{"formula": "dissociation of adsorbed N(CH3)2 into adsorbed CH3NCH2 and H on Ru(0001)", "xc": "rev-vdW-DF2", "C-H distance in the transition state (breaking bond) [Å]": 1.50, "magnitude of the transition state's imaginary frequency (rigid slab) [cm-1]": 859, "net Bader charge on the adsorbate in the transition state [e]": -0.38, "zero-point correction to the forward barrier [eV]": -0.13}
{"formula": "dissociation of adsorbed CH2C(CH)N into adsorbed CHC(CH)N and H on Mo(111)", "xc": "rev-vdW-DF2", "C-H distance in the transition state (breaking bond) [Å]": 1.62, "magnitude of the transition state's imaginary frequency (rigid slab) [cm-1]": 1005, "net Bader charge on the adsorbate in the transition state [e]": -2.25, "zero-point correction to the forward barrier [eV]": -0.16}
{"formula": "EtCp* + O* → cyclo[C(CHCH3)CHCHCHCH]* + OH* on Rh(211)", "xc": "rev-vdW-DF2", "C-H distance in the transition state (breaking bond) [Å]": 1.38, "H-O distance in the transition state (forming bond) [Å]": 1.36, "magnitude of the transition state's imaginary frequency (rigid slab) [cm-1]": 1617, "net Bader charge on the adsorbate in the transition state [e]": -0.72, "zero-point correction to the forward barrier [eV]": -0.13}
{"formula": "the reaction CH3N(CH)CH2* → CH3N(CH)CH* + H* on Ir(111)", "xc": "rev-vdW-DF2", "C-H distance in the transition state (breaking bond) [Å]": 1.43, "magnitude of the transition state's imaginary frequency (rigid slab) [cm-1]": 626, "net Bader charge on the adsorbate in the transition state [e]": -0.01, "zero-point correction to the forward barrier [eV]": -0.12}